Calculated properties

| Crystal | Symmetry | Case | Method | Surface energy [J/m2] |
|---|---|---|---|---|
| Mg3Sn | Pm-3m, no. 221 | (1 1 1) slab, 12.8-Å-thick slab | GGA-PBEsol | 0.61 |
| In3P2Sb | I-4m2, no. 119 | (1 0 0) slab, 8.6-Å-thick slab | GGA-PBEsol | 0.54 |